Calculated properties

When a neutral nitrogen monovacancy (V(N)) (site 3 of 3) in Y2Sc3N5 [C2/m] (30 atoms per supercell) is calculated with PBEsol, the calculated widest gap near the Fermi level is 0.209 eV and the calculated gap between filled and empty levels is 0.000 eV.
When WMoSeSTe2 [P3m1] is calculated with TPSS, the calculated widest gap near the Fermi level is 0.533 eV and the calculated gap between filled and empty levels is 0.533 eV.
We ran SCAN on SrPbTi2O6 [Pmm2] and found that its calculated widest gap near the Fermi level is 2.587 eV and its calculated gap between filled and empty levels is 2.587 eV. Measurements on Pb0.5Sr0.5TiO3 (alloy) find an optical gap of 3.55 eV (film).
When a neutral nitrogen monovacancy (V(N)) in zinc-blende BN (32 atoms per supercell) is calculated with r2SCAN+rVV10, the calculated widest gap near the Fermi level is 3.635 eV and the calculated gap between filled and empty levels is 0.000 eV. Measurements on undoped BN (zincblende, F-43m) find a band gap of 6.4 eV (300 K, indirect).
We ran LDA on a neutral sulfur monovacancy (V(S)) in PbCdSSe [R3m] (28 atoms per supercell) and found that its calculated widest gap near the Fermi level is 0.401 eV.
We ran revPBE on neutral indium on the aluminum site (In(Al)) (next to 4 As) in In4Al2As5Sb [Cm] (36 atoms per supercell) and found that its calculated widest gap near the Fermi level is 0.339 eV and its calculated gap between filled and empty levels is 0.339 eV.
We ran PBE on a neutral selenium monovacancy (V(Se)) (site 1 of 4) in ordered W0.25Mo0.75Se2 [P-6m2] (36 atoms per supercell) and found that its calculated widest gap near the Fermi level is 0.723 eV and its calculated gap between filled and empty levels is 0.723 eV.
We ran HSE06 on Ga6P3Sb2As [P1] and found that its calculated widest gap near the Fermi level is 1.227 eV and its calculated gap between filled and empty levels is 1.227 eV.